DFT results

We ran PBE0-D3(BJ)/SMD//B3LYP-D4 on the aqueous cleavage of the Si-O bond of Si(OSiH3)2(CH3)-OSiH3 (a cluster model of a low-k organosilicate) by water (helped by NH4⁺) (3 further explicit waters, etchant at 1 mol/L, associative path) (remark: this method missed its lab check) and found that its Gibbs energy barrier at 25 °C (largest rise from the reactants or any minimum reached first) is 113.3 kJ/mol and its log10 of the Eyring rate per bond in s⁻¹ (25 °C, 1 mol/L of etchant) is -7.1.
When the aqueous cleavage of the B-O bond of B(OH)2-OSi(OH)3 (a cluster model of borosilicate glass) by water (helped by ethylenediamine) (associative pathway, 3 additional explicit waters, etchant concentration 1 mol/L) is calculated with r²SCAN-D4/SMD//B3LYP-D4 (remark: this method missed its lab check), the Gibbs energy barrier at 25 °C (largest rise from the reactants or any minimum reached first) is 41.9 kJ/mol and the log10 of the Eyring rate per bond in s⁻¹ (25 °C, 1 mol/L of etchant) is 5.4.
We ran ωB97M-V/SMD//B3LYP-D4 on the aqueous cleavage of the Si-Si bond of SiH(SiH3)2-SiH3 (a cluster model of silicon) by HO2⁻ (keeping its O-O bond) (3 further explicit waters, etchant at 1 mol/L, associative path) (remark: this method missed its lab check) and found that its Gibbs energy barrier at 25 °C (largest rise from the reactants or any minimum reached first) is 83.5 kJ/mol, its log10 of the Eyring rate per bond in s⁻¹ (25 °C, 1 mol/L of etchant) is -1.8 and its log10 of the second-order Eyring rate constant per bond in L mol⁻¹ s⁻¹ (25 °C, dilute limit) is -1.8.
We ran r²SCAN-D4/SMD//B3LYP-D4 on the aqueous cleavage of the B-N bond of B(OH)2-NHB(NH2)2 (a cluster model of boron nitride) by acid hydrolysis with H3O⁺ (associative pathway, 3 additional explicit waters, etchant concentration 1 mol/L) (remark: this method missed its lab check) and found that its Gibbs energy barrier at 25 °C (largest rise from the reactants or any minimum reached first) is 45.9 kJ/mol and its log10 of the Eyring rate per bond in s⁻¹ (25 °C, 1 mol/L of etchant) is 4.8.
When the reaction of NH2OH, via its O atom, with the SiO2 cluster model Si(OH)3-OSiH3 that breaks the Si–O bond in aqueous solution (associative alternative to the lowest reaction path identified, at 1 M etchant with 3 more explicit waters) is calculated with PBE0-D3(BJ)/SMD//B3LYP-D4 (remark: this method missed its lab check), the Gibbs energy barrier at 25 °C (largest rise from the reactants or any minimum reached first) is 84.7 kJ/mol.
When Ge-N bond breaking at the oxidized surface of germanium nitride (modeled by the cluster Ge(OH)3-NH2) by an aqueous F⁻ etchant (associative pathway, 3 additional explicit waters, etchant concentration 1 mol/L) is calculated with PBE0-D3(BJ)/SMD//B3LYP-D4 (remark: this method missed its lab check), the Gibbs energy barrier at 25 °C (largest rise from the reactants or any minimum reached first) is 37.2 kJ/mol and the log10 of the Eyring rate per bond in s⁻¹ (25 °C, 1 mol/L of etchant) is 6.3.
When the F⁻-assisted hydrolysis of the Si–Si bond in the silicon cluster model SiH(SiH3)2-SiH3 in aqueous solution (associative pathway, 3 additional explicit waters, etchant concentration 1 mol/L) is calculated with r²SCAN-D4/SMD//B3LYP-D4 (remark: this method missed its lab check), the Gibbs energy barrier at 25 °C (largest rise from the reactants or any minimum reached first) is 122.1 kJ/mol and the log10 of the Eyring rate per bond in s⁻¹ (25 °C, 1 mol/L of etchant) is -8.6.
When silicon oxidation by aqueous H2O2 in the cluster approximation (Si-Si bond of SiH2(SiH3)-SiH3) (3 further explicit waters, etchant at 1 mol/L, a second alternative to the lowest path found, one-step oxidation) is calculated with ωB97M-V/SMD//B3LYP-D4 (remark: this method missed its lab check), the Gibbs energy barrier at 25 °C (largest rise from the reactants or any minimum reached first) is 141.3 kJ/mol.
We ran ωB97M-V/SMD//B3LYP-D4 on Si-O bond breaking by H2O, with assistance from H3PO4, in the water-solvated Si(OSiH3)2Cl-OSiH3 cluster model of SiO2 (associative pathway, 3 additional explicit waters, etchant concentration 1 mol/L) (remark: this method missed its lab check) and found that its Gibbs energy barrier at 25 °C (largest rise from the reactants or any minimum reached first) is 82.6 kJ/mol, its log10 of the Eyring rate per bond in s⁻¹ (25 °C, 1 mol/L of etchant) is -1.7 and its log10 of the second-order Eyring rate constant per bond in L mol⁻¹ s⁻¹ (25 °C, dilute limit) is -1.7.
When the Ge–H bond-breaking reaction of Ge(SiH3)2(OH)–H, a cluster model for SiGe, with OH⁻(aq) (3 further explicit waters, etchant at 1 mol/L, a second alternative to the lowest path found, direct path with no adduct) is calculated with r²SCAN-D4/SMD//B3LYP-D4 (remark: this method missed its lab check; ωB97M-V's barriers for Ge and SiGe are far above those from measured etch rates), the Gibbs energy barrier at 25 °C (largest rise from the reactants or any minimum reached first) is 95.0 kJ/mol.
When the breaking of the germanium-germanium bond in Ge(GeH3)2F-GeH3 (a molecular model of germanium) by the HF2⁻ ion in water (microsolvated by 3 extra waters, 1 mol/L etchant, direct reaction without forming an adduct, not the most favorable path found) is calculated with ωB97M-V/C-PCM//B3LYP-D4 (remark: this method missed its lab check; ωB97M-V's barriers for Ge and SiGe are far above those from measured etch rates), the Gibbs energy barrier at 25 °C (largest rise from the reactants or any minimum reached first) is 145.8 kJ/mol.
When the aqueous cleavage of the In-N bond of [In(OH)3-NH2]⁻ (a cluster model of InN in an alkali) by HF (3 further explicit waters, etchant at 1 mol/L, a path on which the metal first binds the new group) is calculated with r²SCAN-D4/SMD//B3LYP-D4 (remark: this method missed its lab check; the metal has fewer neighbors than in many solids, so may react far more easily than its film; the metal may hold too few waters; ωB97M-V's barriers on metals are below measured ones), the Gibbs energy barrier at 25 °C (largest rise from the reactants or any minimum reached first) is 41.8 kJ/mol and the log10 of the Eyring rate per bond in s⁻¹ (25 °C, 1 mol/L of etchant) is 5.5.
We ran ωB97M-V/SMD//B3LYP-D4 on the aqueous cleavage of the Si-O bond of Si(OSi(OH)3)F2-OSi(OH)3 (a cluster model of SiO2) by HF with H3O⁺ (microsolvated by 3 additional H2O, c(preassociated etchant) = 1 mol/L, associative path) (remark: this method missed its lab check) and found that its Gibbs energy barrier at 25 °C (largest rise from the reactants or any minimum reached first) is 46.8 kJ/mol and its log10 of the Eyring rate per bond in s⁻¹ (25 °C, 1 mol/L of preassociated etchant) is 4.6.
When the reaction of aqueous HF with Si(GeH3)(SiH3)2-H (a cluster model of SiGe) that breaks the Si-H bond (associative pathway, 3 additional explicit waters, etchant concentration 1 mol/L) is calculated with PBE0-D3(BJ)/SMD//B3LYP-D4 (remark: this method missed its lab check), the Gibbs energy barrier at 25 °C (largest rise from the reactants or any minimum reached first) is 84.1 kJ/mol and the log10 of the Eyring rate per bond in s⁻¹ (25 °C, 1 mol/L of etchant) is -1.9.
We ran PBE0-D3(BJ)/SMD//B3LYP-D4 on Si–N scission by OH⁻(aq) in SiH(NH2)2-NHSiH3 (H-rich nitride/polysilazane cluster model) (associative pathway, 3 additional explicit waters, etchant concentration 1 mol/L) (remark: this method missed its lab check; ωB97M-V's Si-N barriers are far below those from measured etch rates) and found that its Gibbs energy barrier at 25 °C (largest rise from the reactants or any minimum reached first) is 56.3 kJ/mol and its log10 of the Eyring rate per bond in s⁻¹ (25 °C, 1 mol/L of etchant) is 2.9.
We ran r²SCAN-D4/SMD//B3LYP-D4 on the Si–Br bond-breaking reaction in water between HF and the SiH(SiH3)2–Br cluster model of halogen-etched Si (adduct-free direct pathway, 1 M etchant, 3 added explicit waters) (remark: this method missed its lab check; rough, as its top isn't a saddle) and found that its Gibbs energy barrier at 25 °C (largest rise from the reactants or any minimum reached first) is 31.4 kJ/mol and its log10 of the Eyring rate per bond in s⁻¹ (25 °C, 1 mol/L of etchant) is 7.3.
When the aqueous cleavage of the Si-O bond of SiF3-OPO(OH)2 (a cluster model of phosphosilicate glass) by water (helped by H3PO4) (associative pathway, 3 additional explicit waters, etchant concentration 1 mol/L) is calculated with ωB97M-V/SMD//B3LYP-D4 (remark: this method missed its lab check), the Gibbs energy barrier at 25 °C (largest rise from the reactants or any minimum reached first) is 24.4 kJ/mol and the log10 of the Eyring rate per bond in s⁻¹ (25 °C, 1 mol/L of etchant) is 8.5.
When the aqueous cleavage of the Si-N bond of Si(OSiH3)3-NHSiH3 (a cluster model of silicon oxynitride) by F⁻ (3 further explicit waters, etchant at 1 mol/L, associative path) is calculated with ωB97M-V/SMD//B3LYP-D4 (remark: this method missed its lab check; ωB97M-V's Si-N barriers are far below those from measured etch rates), the Gibbs energy barrier at 25 °C (largest rise from the reactants or any minimum reached first) is 83.8 kJ/mol, the log10 of the Eyring rate per bond in s⁻¹ (25 °C, 1 mol/L of etchant) is -1.9 and the log10 of the second-order Eyring rate constant per bond in L mol⁻¹ s⁻¹ (25 °C, dilute limit) is -1.9.
We ran ωB97M-V/SMD//B3LYP-D4 on In–O bond cleavage in InF2(H2O)-OIn(OH)2(H2O) (a cluster model of In2O3) by OH⁻ in aqueous solution (1 M etchant, +3 explicit H2O, hydrolytic cleavage) (remark: this method missed its lab check; the metal has fewer neighbors than in many solids, so may react far more easily than its film; the metal may hold too few waters; ωB97M-V's barriers on metals are below measured ones; forms with a further bridge, which can be much lower, were left out) and found that its Gibbs energy barrier at 25 °C (largest rise from the reactants or any minimum reached first) is 44.2 kJ/mol and its log10 of the Eyring rate per bond in s⁻¹ (25 °C, 1 mol/L of etchant) is 5.1.
When the splitting of the silicon–nitrogen bond of SiF2-NH in the SiF2NH(SiH2NH)2 ring, a molecular model of silicon nitride, on reaction with OH⁻ in water (associative pathway, 3 additional explicit waters, etchant concentration 1 mol/L) is calculated with LC-ωPBE-D3(BJ)/SMD//B3LYP-D4 (remark: this method missed its lab check; ωB97M-V's Si-N barriers are far below those from measured etch rates), the Gibbs energy barrier at 25 °C (largest rise from the reactants or any minimum reached first) is 62.1 kJ/mol and the log10 of the Eyring rate per bond in s⁻¹ (25 °C, 1 mol/L of etchant) is 1.9.
We ran PBE0-D3(BJ)/SMD//B3LYP-D4 on OH⁻ attack on Zn(OH)(H2O)2–OZn(OH)(H2O)2 with Zn–O bond rupture in water (molecular model of indium, gallium, zinc or tin oxides such as IGZO or ITO) (1 M etchant, +3 explicit H2O, hydrolytic cleavage) (remark: this method missed its lab check; the metal has fewer neighbors than in many solids, so may react far more easily than its film; the metal may hold too few waters; ωB97M-V's barriers on metals are below measured ones; forms with a further bridge, which can be much lower, were left out) and found that its Gibbs energy barrier at 25 °C (largest rise from the reactants or any minimum reached first) is 46.1 kJ/mol and its log10 of the Eyring rate per bond in s⁻¹ (25 °C, 1 mol/L of etchant) is 4.7.
When hydrolytic Si–N scission by H3O⁺(aq) in SiH(NH2)2-NHSiH3 (H-rich nitride/polysilazane cluster model) (associative pathway, 3 additional explicit waters, etchant concentration 1 mol/L) is calculated with PBE0-D3(BJ)/SMD//B3LYP-D4 (remark: this method missed its lab check; probably overstates the barrier, as another protonated group would leave first; another path, with a much lower barrier, may be taken instead; ωB97M-V's Si-N barriers are far below those from measured etch rates), the Gibbs energy barrier at 25 °C (largest rise from the reactants or any minimum reached first) is 53.4 kJ/mol and the log10 of the Eyring rate per bond in s⁻¹ (25 °C, 1 mol/L of etchant) is 3.4.
When the aqueous reaction of HF with Si(NH2)2(OH)–NH2 (a molecular model of silicon nitride) to cleave the Si–N linkage (associative pathway, 3 additional explicit waters, etchant concentration 1 mol/L) is calculated with DLPNO-CCSD(T)/CBS//B3LYP-D4 plus ωB97M-V/SMD solvation (remark: this method missed its lab check; ωB97M-V's Si-N barriers are far below those from measured etch rates), the Gibbs energy barrier at 25 °C (largest rise from the reactants or any minimum reached first) is 19.9 kJ/mol and the log10 of the Eyring rate per bond in s⁻¹ (25 °C, 1 mol/L of etchant) is 9.3.
When the aqueous-phase F⁻ attack that cleaves the Si–N bond of the SiN_x model cluster Si(NHSiH3)2(OH)-NHSiH3 (associative pathway, 3 additional explicit waters, etchant concentration 1 mol/L) is calculated with PBE0-D3(BJ)/SMD//B3LYP-D4 (remark: this method missed its lab check; ωB97M-V's Si-N barriers are far below those from measured etch rates), the Gibbs energy barrier at 25 °C (largest rise from the reactants or any minimum reached first) is 69.1 kJ/mol and the log10 of the Eyring rate per bond in s⁻¹ (25 °C, 1 mol/L of etchant) is 0.7.